Relaxed structures from a DFT study of the reaction N2H4 → NHNH2* + H* (dissociative adsorption) on bare Cu(100)

They can include metastable forms and reference structures, such as a clean host or a free molecule. Learned potentials proposed many of the starting structures, and made any amorphous part.

A slab (Cu64H4N2), relaxed in r2SCAN+rVV10 with the first 32 atoms held:
70
Lattice="10.07 0 0 0 10.07 0 0 0 22.5" pbc="T T F"
Cu 1.259 1.259 6
Cu 3.776 1.259 6
Cu 6.294 1.259 6
Cu 8.811 1.259 6
Cu 1.259 3.776 6
Cu 3.776 3.776 6
Cu 6.294 3.776 6
Cu 8.811 3.776 6
Cu 1.259 6.294 6
Cu 3.776 6.294 6
Cu 6.294 6.294 6
Cu 8.811 6.294 6
Cu 1.259 8.811 6
Cu 3.776 8.811 6
Cu 6.294 8.811 6
Cu 8.811 8.811 6
Cu 0 0 7.78
Cu 2.518 0 7.78
Cu 5.035 0 7.78
Cu 7.552 0 7.78
Cu 0 2.518 7.78
Cu 2.518 2.518 7.78
Cu 5.035 2.518 7.78
Cu 7.552 2.518 7.78
Cu 0 5.035 7.78
Cu 2.518 5.035 7.78
Cu 5.035 5.035 7.78
Cu 7.552 5.035 7.78
Cu 0 7.552 7.78
Cu 2.518 7.552 7.78
Cu 5.035 7.552 7.78
Cu 7.552 7.552 7.78
Cu 1.259 1.255 9.569
Cu 3.792 1.275 9.597
Cu 6.278 1.275 9.597
Cu 8.811 1.255 9.569
Cu 1.259 3.781 9.57
Cu 3.791 3.762 9.593
Cu 6.279 3.763 9.593
Cu 8.811 3.781 9.57
Cu 1.256 6.297 9.577
Cu 3.772 6.292 9.57
Cu 6.298 6.292 9.57
Cu 8.813 6.297 9.577
Cu 1.254 8.808 9.577
Cu 3.772 8.811 9.568
Cu 6.298 8.811 9.568
Cu 8.814 8.808 9.577
Cu 0 0.004 11.315
Cu 2.518 0.001 11.304
Cu 7.552 0.001 11.305
Cu 0 2.517 11.312
Cu 2.482 2.516 11.299
Cu 7.587 2.516 11.299
Cu 0 5.031 11.314
Cu 2.517 5.035 11.306
Cu 7.552 5.035 11.306
Cu 5.035 5.07 11.302
Cu 0 7.553 11.318
Cu 2.522 7.554 11.314
Cu 5.035 7.55 11.312
Cu 7.547 7.554 11.314
Cu 5.035 10.028 11.295
Cu 5.035 2.531 11.457
N 5.032 2.491 13.503
H 4.238 0.692 13.788
H 5.844 0.699 13.783
H 4.222 2.987 13.868
H 5.834 2.997 13.872
N 5.04 1.191 14.18

A slab (Cu64H4N2), relaxed in r2SCAN+rVV10 with the first 32 atoms held:
70
Lattice="10.07 0 0 0 10.07 0 0 0 22.5" pbc="T T F"
Cu 1.259 1.259 6
Cu 3.776 1.259 6
Cu 6.294 1.259 6
Cu 8.811 1.259 6
Cu 1.259 3.776 6
Cu 3.776 3.776 6
Cu 6.294 3.776 6
Cu 8.811 3.776 6
Cu 1.259 6.294 6
Cu 3.776 6.294 6
Cu 6.294 6.294 6
Cu 8.811 6.294 6
Cu 1.259 8.811 6
Cu 3.776 8.811 6
Cu 6.294 8.811 6
Cu 8.811 8.811 6
Cu 0 0 7.78
Cu 2.518 0 7.78
Cu 5.035 0 7.78
Cu 7.552 0 7.78
Cu 0 2.518 7.78
Cu 2.518 2.518 7.78
Cu 5.035 2.518 7.78
Cu 7.552 2.518 7.78
Cu 0 5.035 7.78
Cu 2.518 5.035 7.78
Cu 5.035 5.035 7.78
Cu 7.552 5.035 7.78
Cu 0 7.552 7.78
Cu 2.518 7.552 7.78
Cu 5.035 7.552 7.78
Cu 7.552 7.552 7.78
Cu 1.27 1.272 9.586
Cu 3.778 1.285 9.615
Cu 6.279 1.271 9.591
Cu 8.81 1.252 9.563
Cu 1.274 3.764 9.592
Cu 3.775 3.751 9.615
Cu 6.282 3.763 9.585
Cu 8.813 3.783 9.563
Cu 1.252 6.294 9.569
Cu 3.773 6.295 9.559
Cu 6.304 6.3 9.563
Cu 8.814 6.297 9.579
Cu 1.248 8.805 9.563
Cu 3.779 8.81 9.558
Cu 6.301 8.81 9.568
Cu 8.808 8.808 9.579
Cu 0.001 0.004 11.306
Cu 7.548 0.007 11.312
Cu 7.591 2.519 11.308
Cu 10.033 2.516 11.308
Cu 0.004 5.027 11.312
Cu 7.551 5.031 11.307
Cu 2.518 5.074 11.302
Cu 5.041 5.082 11.274
Cu 0.005 7.552 11.318
Cu 2.522 7.552 11.312
Cu 5.031 7.553 11.312
Cu 7.548 7.553 11.317
Cu 2.511 10.023 11.273
Cu 5.034 10.031 11.298
Cu 2.431 2.537 11.426
Cu 5.124 2.506 11.424
H 3.174 1.231 13.418
N 3.106 2.249 13.407
N 4.458 2.76 13.407
H 4.393 3.777 13.455
H 4.992 2.427 14.209
H 2.585 2.552 14.229

A slab (Cu64H4N2), relaxed in r2SCAN+rVV10 with the first 32 atoms held:
70
Lattice="10.07 0 0 0 10.07 0 0 0 22.5" pbc="T T F"
Cu 1.259 1.259 6
Cu 3.776 1.259 6
Cu 6.294 1.259 6
Cu 8.811 1.259 6
Cu 1.259 3.776 6
Cu 3.776 3.776 6
Cu 6.294 3.776 6
Cu 8.811 3.776 6
Cu 1.259 6.294 6
Cu 3.776 6.294 6
Cu 6.294 6.294 6
Cu 8.811 6.294 6
Cu 1.259 8.811 6
Cu 3.776 8.811 6
Cu 6.294 8.811 6
Cu 8.811 8.811 6
Cu 0 0 7.78
Cu 2.518 0 7.78
Cu 5.035 0 7.78
Cu 7.552 0 7.78
Cu 0 2.518 7.78
Cu 2.518 2.518 7.78
Cu 5.035 2.518 7.78
Cu 7.552 2.518 7.78
Cu 0 5.035 7.78
Cu 2.518 5.035 7.78
Cu 5.035 5.035 7.78
Cu 7.552 5.035 7.78
Cu 0 7.552 7.78
Cu 2.518 7.552 7.78
Cu 5.035 7.552 7.78
Cu 7.552 7.552 7.78
Cu 8.817 1.248 9.563
Cu 1.258 1.252 9.568
Cu 3.788 1.274 9.591
Cu 6.28 1.271 9.586
Cu 1.258 3.773 9.558
Cu 3.802 3.775 9.615
Cu 6.268 3.778 9.615
Cu 8.812 3.779 9.559
Cu 1.253 6.304 9.563
Cu 3.79 6.282 9.586
Cu 6.282 6.278 9.591
Cu 8.812 6.301 9.568
Cu 1.256 8.814 9.579
Cu 3.77 8.813 9.563
Cu 6.3 8.81 9.563
Cu 8.814 8.809 9.579
Cu 0.001 0.005 11.317
Cu 2.525 0.004 11.311
Cu 7.548 0.001 11.307
Cu 0 2.522 11.312
Cu 2.478 2.518 11.3
Cu 7.599 2.511 11.274
Cu 0 5.031 11.312
Cu 2.471 5.041 11.273
Cu 7.593 5.034 11.3
Cu -0.001 7.548 11.317
Cu 7.545 7.549 11.311
Cu 2.521 7.551 11.307
Cu 5.033 7.59 11.309
Cu 5.036 10.032 11.308
Cu 5.019 2.43 11.426
Cu 5.052 5.122 11.427
N 5.286 3.098 13.409
H 6.304 3.163 13.445
H 3.76 4.386 13.438
N 4.778 4.451 13.409
H 4.961 2.569 14.217
H 5.096 4.978 14.222

A slab (Cu64H4N2), relaxed in r2SCAN+rVV10 with the first 32 atoms held:
70
Lattice="10.07 0 0 0 10.07 0 0 0 22.5" pbc="T T F"
Cu 1.259 1.259 6
Cu 3.776 1.259 6
Cu 6.294 1.259 6
Cu 8.811 1.259 6
Cu 1.259 3.776 6
Cu 3.776 3.776 6
Cu 6.294 3.776 6
Cu 8.811 3.776 6
Cu 1.259 6.294 6
Cu 3.776 6.294 6
Cu 6.294 6.294 6
Cu 8.811 6.294 6
Cu 1.259 8.811 6
Cu 3.776 8.811 6
Cu 6.294 8.811 6
Cu 8.811 8.811 6
Cu 0 0 7.78
Cu 2.518 0 7.78
Cu 5.035 0 7.78
Cu 7.552 0 7.78
Cu 0 2.518 7.78
Cu 2.518 2.518 7.78
Cu 5.035 2.518 7.78
Cu 7.552 2.518 7.78
Cu 0 5.035 7.78
Cu 2.518 5.035 7.78
Cu 5.035 5.035 7.78
Cu 7.552 5.035 7.78
Cu 0 7.552 7.78
Cu 2.518 7.552 7.78
Cu 5.035 7.552 7.78
Cu 7.552 7.552 7.78
Cu 6.297 3.776 9.546
Cu 8.788 6.314 9.549
Cu 1.268 1.272 9.58
Cu 3.792 1.271 9.583
Cu 6.298 1.272 9.582
Cu 8.848 1.29 9.606
Cu 1.272 3.775 9.578
Cu 3.746 3.763 9.593
Cu 8.828 3.766 9.582
Cu 3.76 6.242 9.617
Cu 1.267 6.284 9.569
Cu 6.26 6.281 9.586
Cu 1.254 8.814 9.557
Cu 3.786 8.795 9.552
Cu 6.294 8.811 9.576
Cu 8.801 8.829 9.566
Cu 5.033 0.005 11.3
Cu 7.55 0.009 11.307
Cu 7.592 2.519 11.309
Cu 7.541 5.04 11.295
Cu 9.991 5.113 11.255
Cu 5.023 7.544 11.308
Cu 2.515 7.557 11.298
Cu 7.546 7.553 11.303
Cu 10.068 7.581 11.29
Cu 2.532 9.992 11.287
Cu 0.001 10.067 11.297
Cu 2.605 2.368 11.378
Cu 5.093 2.533 11.377
Cu 5.034 5.005 11.383
Cu 2.457 5.086 11.429
Cu 0.019 2.583 11.456
H 4.944 3.764 12.458
N 1.427 2.873 12.843
N 1.85 4.22 13.211
H 1.378 2.298 13.68
H 1.119 4.696 13.738
H 2.682 4.169 13.797

A slab (Cu64H4N2), relaxed in r2SCAN+rVV10 with the first 32 atoms held:
70
Lattice="10.07 0 0 0 10.07 0 0 0 22.5" pbc="T T F"
Cu 1.259 1.259 6
Cu 3.776 1.259 6
Cu 6.294 1.259 6
Cu 8.811 1.259 6
Cu 1.259 3.776 6
Cu 3.776 3.776 6
Cu 6.294 3.776 6
Cu 8.811 3.776 6
Cu 1.259 6.294 6
Cu 3.776 6.294 6
Cu 6.294 6.294 6
Cu 8.811 6.294 6
Cu 1.259 8.811 6
Cu 3.776 8.811 6
Cu 6.294 8.811 6
Cu 8.811 8.811 6
Cu 0 0 7.78
Cu 2.518 0 7.78
Cu 5.035 0 7.78
Cu 7.552 0 7.78
Cu 0 2.518 7.78
Cu 2.518 2.518 7.78
Cu 5.035 2.518 7.78
Cu 7.552 2.518 7.78
Cu 0 5.035 7.78
Cu 2.518 5.035 7.78
Cu 5.035 5.035 7.78
Cu 7.552 5.035 7.78
Cu 0 7.552 7.78
Cu 2.518 7.552 7.78
Cu 5.035 7.552 7.78
Cu 7.552 7.552 7.78
Cu 8.828 3.758 9.55
Cu 8.814 1.243 9.566
Cu 1.27 1.269 9.599
Cu 3.769 1.276 9.56
Cu 6.28 1.275 9.575
Cu 1.273 3.764 9.56
Cu 3.804 3.81 9.556
Cu 6.282 3.797 9.582
Cu 1.276 6.274 9.573
Cu 3.792 6.3 9.582
Cu 6.282 6.296 9.596
Cu 8.8 6.298 9.57
Cu 1.245 8.818 9.555
Cu 3.778 8.811 9.573
Cu 6.281 8.783 9.609
Cu 8.776 8.783 9.605
Cu 7.542 0.008 11.303
Cu 5.026 0.066 11.297
Cu 7.543 2.497 11.3
Cu 10.064 2.52 11.305
Cu 5.021 2.558 11.349
Cu 0.032 5.028 11.292
Cu 2.531 5.012 11.336
Cu 7.627 4.955 11.258
Cu 0.008 7.541 11.299
Cu 2.446 7.55 11.294
Cu 2.524 10.063 11.302
Cu 10.063 10.059 11.307
Cu 2.532 2.526 11.353
Cu 7.597 7.528 11.429
Cu 4.894 7.661 11.395
Cu 5.093 5.042 11.497
H 3.734 3.776 11.979
N 5.405 6.479 12.859
N 6.765 6.869 13.214
H 7.244 6.108 13.697
H 4.845 6.416 13.705
H 6.739 7.668 13.846

A slab (Cu64H4N2), relaxed in r2SCAN+rVV10 with the first 32 atoms held:
70
Lattice="10.07 0 0 0 10.07 0 0 0 22.5" pbc="T T F"
Cu 1.259 1.259 6
Cu 3.776 1.259 6
Cu 6.294 1.259 6
Cu 8.811 1.259 6
Cu 1.259 3.776 6
Cu 3.776 3.776 6
Cu 6.294 3.776 6
Cu 8.811 3.776 6
Cu 1.259 6.294 6
Cu 3.776 6.294 6
Cu 6.294 6.294 6
Cu 8.811 6.294 6
Cu 1.259 8.811 6
Cu 3.776 8.811 6
Cu 6.294 8.811 6
Cu 8.811 8.811 6
Cu 0 0 7.78
Cu 2.518 0 7.78
Cu 5.035 0 7.78
Cu 7.552 0 7.78
Cu 0 2.518 7.78
Cu 2.518 2.518 7.78
Cu 5.035 2.518 7.78
Cu 7.552 2.518 7.78
Cu 0 5.035 7.78
Cu 2.518 5.035 7.78
Cu 5.035 5.035 7.78
Cu 7.552 5.035 7.78
Cu 0 7.552 7.78
Cu 2.518 7.552 7.78
Cu 5.035 7.552 7.78
Cu 7.552 7.552 7.78
Cu 1.236 1.237 9.548
Cu 1.281 3.784 9.538
Cu 3.763 1.287 9.591
Cu 6.257 1.295 9.598
Cu 8.806 1.265 9.585
Cu 3.784 3.781 9.584
Cu 6.264 3.79 9.608
Cu 8.81 3.771 9.554
Cu 1.298 6.259 9.608
Cu 3.78 6.272 9.596
Cu 6.301 6.294 9.568
Cu 8.849 6.283 9.578
Cu 1.251 8.791 9.562
Cu 3.772 8.812 9.554
Cu 6.303 8.829 9.561
Cu 8.812 8.807 9.578
Cu 5.024 0.004 11.302
Cu 7.543 0.008 11.306
Cu 2.404 2.453 11.295
Cu 7.543 2.528 11.3
Cu 10.032 2.515 11.346
Cu 0.048 5.002 11.35
Cu 7.627 5.035 11.294
Cu 0.007 7.529 11.312
Cu 7.554 7.547 11.299
Cu 2.516 7.558 11.302
Cu 5.043 7.632 11.287
Cu 2.51 10.044 11.293
Cu 0 10.06 11.305
Cu 4.985 2.488 11.441
Cu 5.163 5.174 11.389
Cu 2.541 4.98 11.497
H 1.157 3.671 11.987
N 3.995 4.704 12.862
N 4.328 3.333 13.232
H 3.542 2.885 13.705
H 3.948 5.277 13.7
H 5.118 3.33 13.874

A slab (Cu64H4N2), relaxed in r2SCAN+rVV10 with the first 32 atoms held:
70
Lattice="10.07 0 0 0 10.07 0 0 0 22.5" pbc="T T F"
Cu 1.259 1.259 6
Cu 3.776 1.259 6
Cu 6.294 1.259 6
Cu 8.811 1.259 6
Cu 1.259 3.776 6
Cu 3.776 3.776 6
Cu 6.294 3.776 6
Cu 8.811 3.776 6
Cu 1.259 6.294 6
Cu 3.776 6.294 6
Cu 6.294 6.294 6
Cu 8.811 6.294 6
Cu 1.259 8.811 6
Cu 3.776 8.811 6
Cu 6.294 8.811 6
Cu 8.811 8.811 6
Cu 0 0 7.78
Cu 2.518 0 7.78
Cu 5.035 0 7.78
Cu 7.552 0 7.78
Cu 0 2.518 7.78
Cu 2.518 2.518 7.78
Cu 5.035 2.518 7.78
Cu 7.552 2.518 7.78
Cu 0 5.035 7.78
Cu 2.518 5.035 7.78
Cu 5.035 5.035 7.78
Cu 7.552 5.035 7.78
Cu 0 7.552 7.78
Cu 2.518 7.552 7.78
Cu 5.035 7.552 7.78
Cu 7.552 7.552 7.78
Cu 1.241 8.794 9.55
Cu 1.28 1.271 9.583
Cu 3.779 1.27 9.596
Cu 6.266 1.272 9.61
Cu 8.827 1.273 9.575
Cu 1.292 3.748 9.555
Cu 3.782 3.76 9.582
Cu 6.293 3.775 9.574
Cu 8.828 3.784 9.56
Cu 1.246 6.279 9.56
Cu 3.756 6.275 9.574
Cu 6.3 6.307 9.556
Cu 8.822 6.282 9.599
Cu 3.781 8.821 9.57
Cu 6.266 8.846 9.605
Cu 8.796 8.809 9.566
Cu 7.562 0.011 11.303
Cu 10.05 0.012 11.3
Cu 0.041 2.534 11.349
Cu 7.618 2.526 11.298
Cu 2.493 5.018 11.338
Cu 7.544 5.028 11.303
Cu 5.031 5.108 11.295
Cu 2.511 7.519 11.293
Cu 5.024 7.546 11.3
Cu 0.002 7.56 11.305
Cu 7.541 7.559 11.308
Cu 2.438 9.993 11.259
Cu 5.142 2.659 11.396
Cu 0.007 5.022 11.354
Cu 5.011 10.025 11.43
Cu 2.525 2.455 11.499
H 1.255 3.826 11.983
N 3.963 2.145 12.861
N 4.355 0.785 13.216
H 3.596 0.305 13.7
H 3.897 2.704 13.708
H 5.155 0.812 13.846
